{"formula": "CaGeF6", "sg": "Fm-3m", "case": "electrons", "xc": "r²SCAN+SOC", "max. power factor/τ (T = 300 K) [×10¹⁰ W/(m K² s)]": 3.4, "max. power factor/τ (T = 600 K) [×10¹⁰ W/(m K² s)]": 9.2, "max. power factor/τ (T = 900 K) [×10¹⁰ W/(m K² s)]": 16}
{"formula": "InGaO₃", "sg": "R3̄", "case": "holes", "xc": "HSE06+SOC", "max. power factor/τ (T = 300 K) [×10¹⁰ W/(m K² s)]": 32, "max. power factor/τ (T = 600 K) [×10¹⁰ W/(m K² s)]": 48, "max. power factor/τ (T = 900 K) [×10¹⁰ W/(m K² s)]": 53}
{"formula": "ErAgS₂", "sg": "I4₁md", "case": "holes", "xc": "r²SCAN+SOC", "max. power factor/τ (T = 300 K) [×10¹⁰ W/(m K² s)]": 18, "max. power factor/τ (T = 600 K) [×10¹⁰ W/(m K² s)]": 39, "max. power factor/τ (T = 900 K) [×10¹⁰ W/(m K² s)]": 58}
{"formula": "copper(I) azide (CuN₃)", "sg": "I4₁/amd", "case": "holes", "xc": "HSE06+SOC", "highest power factor normalised by the relaxation time at 600 K with a Seebeck coefficient of magnitude no less than 100 microvolts per K [×10¹⁰ W/(m K² s)]": 22}
{"formula": "BaSrMgAs₂", "sg": "Cmc2₁", "case": "holes", "xc": "HSE06+SOC", "highest power factor normalised by the relaxation time at 300 K with a Seebeck coefficient of magnitude no less than 100 microvolts per K [×10¹⁰ W/(m K² s)]": 6.0}
{"formula": "LuAP (LuAlO₃)", "sg": "Pnma", "case": "conduction-band electrons", "xc": "r²SCAN+SOC", "max. power factor/τ (T = 300 K) [×10¹⁰ W/(m K² s)]": 8.6, "max. power factor/τ (T = 600 K) [×10¹⁰ W/(m K² s)]": 21, "max. power factor/τ (T = 900 K) [×10¹⁰ W/(m K² s)]": 33}
{"formula": "Ga8As7P", "sg": "F-43m", "case": "electrons", "xc": "r²SCAN+SOC", "max. power factor/τ (T = 300 K) [×10¹⁰ W/(m K² s)]": 11, "max. power factor/τ (T = 600 K) [×10¹⁰ W/(m K² s)]": 34, "max. power factor/τ (T = 900 K) [×10¹⁰ W/(m K² s)]": 70}
{"formula": "Bi₂(SeO₃)₂(SeO₄)", "sg": "C2/c", "case": "conduction-band electrons", "xc": "HSE06+SOC", "max. power factor/τ (T = 300 K) [×10¹⁰ W/(m K² s)]": 4.6, "max. power factor/τ (T = 600 K) [×10¹⁰ W/(m K² s)]": 5.7, "max. power factor/τ (T = 900 K) [×10¹⁰ W/(m K² s)]": 7.4}
{"formula": "In₂P₂O₇", "sg": "P2₁/c", "case": "conduction-band electrons", "xc": "r²SCAN+SOC", "max. power factor/τ (T = 300 K) [×10¹⁰ W/(m K² s)]": 6.9, "max. power factor/τ (T = 600 K) [×10¹⁰ W/(m K² s)]": 15, "max. power factor/τ (T = 900 K) [×10¹⁰ W/(m K² s)]": 18}
{"formula": "tetragonal double perovskite barium yttrium tantalate", "case": "conduction-band electrons", "xc": "HSE06+SOC", "max. power factor/τ (T = 300 K) [×10¹⁰ W/(m K² s)]": 19, "max. power factor/τ (T = 600 K) [×10¹⁰ W/(m K² s)]": 55, "max. power factor/τ (T = 900 K) [×10¹⁰ W/(m K² s)]": 90}
{"formula": "CsCl-type ScIr", "case": "holes", "xc": "r²SCAN+SOC", "remark": "The undoped crystal's own electrons and holes change the coefficient by 10 μV/K or more up to 10²⁰ per cm³ at 300 K, up to 10²¹ at 600 K and up to 10²¹ at 900 K, and the second set's often at heavier doping and lower temperature too. Those values, of which some even have their sign reversed, hang on the overlap, and on giving electrons and holes the same relaxation time. HSE06 gives these bands no gap", "max. power factor/τ (T = 300 K) [×10¹⁰ W/(m K² s)]": 2.1, "max. power factor/τ (T = 600 K) [×10¹⁰ W/(m K² s)]": 10, "max. power factor/τ (T = 900 K) [×10¹⁰ W/(m K² s)]": 13}
{"formula": "CdZnSe₂", "sg": "R3m", "case": "holes", "xc": "r²SCAN+SOC", "highest power factor normalised by the relaxation time at 300 K with a Seebeck coefficient of magnitude no less than 100 microvolts per K [×10¹⁰ W/(m K² s)]": 6.0}
{"formula": "Cu₂ZnSiSe₂S₂", "sg": "C2", "case": "holes", "xc": "HSE06+SOC", "highest power factor normalised by the relaxation time at 300 K with a Seebeck coefficient of magnitude no less than 100 microvolts per K [×10¹⁰ W/(m K² s)]": 12}
{"formula": "LaTiGe₃", "sg": "P6₃/mmc", "case": "holes", "xc": "r²SCAN+SOC", "remark": "The undoped crystal's own electrons and holes change the coefficient by 10 μV/K or more up to 10²¹ per cm³ at 300 K, up to 10²¹ at 600 K and up to 10²¹ at 900 K, and the second set's often at heavier doping and lower temperature too. Those values, of which some even have their sign reversed, hang on the overlap, and on giving electrons and holes the same relaxation time. HSE06 gives these bands no gap", "max. power factor/τ (T = 300 K) [×10¹⁰ W/(m K² s)]": 0.0020}
{"formula": "hafnium tungstate (HfW₂O₈)", "sg": "P3̄m1", "case": "holes", "xc": "r²SCAN+SOC", "max. power factor/τ (T = 300 K) [×10¹⁰ W/(m K² s)]": 23, "max. power factor/τ (T = 600 K) [×10¹⁰ W/(m K² s)]": 29, "max. power factor/τ (T = 900 K) [×10¹⁰ W/(m K² s)]": 30}
{"formula": "K4PbF6", "sg": "R-3c", "case": "electrons", "xc": "r²SCAN+SOC", "remark": "The electrons are so heavy that they may hop rather than move in bands, which the calculation assumes", "max. power factor/τ (T = 300 K) [×10¹⁰ W/(m K² s)]": 8.8, "max. power factor/τ (T = 600 K) [×10¹⁰ W/(m K² s)]": 7.1, "max. power factor/τ (T = 900 K) [×10¹⁰ W/(m K² s)]": 5.6}
{"formula": "Li3YBi2", "sg": "P-3m1", "case": "electrons", "xc": "HSE06+SOC", "max. power factor/τ (T = 300 K) [×10¹⁰ W/(m K² s)]": 10, "max. power factor/τ (T = 600 K) [×10¹⁰ W/(m K² s)]": 31, "max. power factor/τ (T = 900 K) [×10¹⁰ W/(m K² s)]": 52}
{"formula": "Mg₃Ti₂O₇", "sg": "Cmc2₁", "case": "holes", "xc": "HSE06+SOC", "max. power factor/τ (T = 300 K) [×10¹⁰ W/(m K² s)]": 9.7, "max. power factor/τ (T = 600 K) [×10¹⁰ W/(m K² s)]": 17, "max. power factor/τ (T = 900 K) [×10¹⁰ W/(m K² s)]": 22}
{"formula": "2H-tin disulfide", "sg": "P3̄m1", "case": "holes", "xc": "r²SCAN+SOC", "max. power factor/τ (T = 300 K) [×10¹⁰ W/(m K² s)]": 24, "max. power factor/τ (T = 600 K) [×10¹⁰ W/(m K² s)]": 74, "max. power factor/τ (T = 900 K) [×10¹⁰ W/(m K² s)]": 120}
{"formula": "AlSiCN", "sg": "P3m1", "case": "holes", "xc": "r²SCAN+SOC", "max. power factor/τ (T = 300 K) [×10¹⁰ W/(m K² s)]": 15, "max. power factor/τ (T = 600 K) [×10¹⁰ W/(m K² s)]": 39, "max. power factor/τ (T = 900 K) [×10¹⁰ W/(m K² s)]": 63}
{"formula": "KSb₂", "sg": "C2/m", "case": "conduction-band electrons", "xc": "HSE06+SOC", "max. power factor/τ (T = 300 K) [×10¹⁰ W/(m K² s)]": 9.4, "max. power factor/τ (T = 600 K) [×10¹⁰ W/(m K² s)]": 28, "max. power factor/τ (T = 900 K) [×10¹⁰ W/(m K² s)]": 48}
{"formula": "Ba(OCN)I", "sg": "Pnma", "case": "holes", "xc": "HSE06+SOC", "max. power factor/τ (T = 300 K) [×10¹⁰ W/(m K² s)]": 7.3, "max. power factor/τ (T = 600 K) [×10¹⁰ W/(m K² s)]": 11, "max. power factor/τ (T = 900 K) [×10¹⁰ W/(m K² s)]": 12}
{"formula": "alpha-beryllium bromide", "case": "conduction-band electrons", "xc": "r²SCAN+SOC", "highest power factor normalised by the relaxation time at 300 K with a Seebeck coefficient of magnitude no less than 100 microvolts per K [×10¹⁰ W/(m K² s)]": 3.5, "highest power factor normalised by the relaxation time at 600 K with a Seebeck coefficient of magnitude no less than 100 microvolts per K [×10¹⁰ W/(m K² s)]": 31}
{"formula": "ZnTaO₃F", "sg": "P1̄", "case": "holes", "xc": "r²SCAN+SOC", "max. power factor/τ (T = 300 K) [×10¹⁰ W/(m K² s)]": 12, "max. power factor/τ (T = 600 K) [×10¹⁰ W/(m K² s)]": 19, "max. power factor/τ (T = 900 K) [×10¹⁰ W/(m K² s)]": 21}